Simulation summary

Crystal	Symmetry	Method	Result
beta-Ni2As2O7	C2/m	r²SCAN+U	minimum As–O interatomic distance 1.68 Å; minimum Ni–O interatomic distance 2.07 Å
Pt3CuAg2	P-3m1, No. 164	r2SCAN	Fermi-level density of states 0.39 per eV per atom
La8Si5As	I-4, No. 82	r2SCAN	elastic shear modulus 28.9 GPa; E-modulus 73.5 GPa; Poisson ratio (ν) 0.27; density ρ 5.43 g/cm^3; bulk modulus under hydrostatic loading 54.0 GPa; A^U 0.09
Pd14CuSb	Amm2, No. 38	r2SCAN	magnetization M 0.14 Bohr magnetons per atom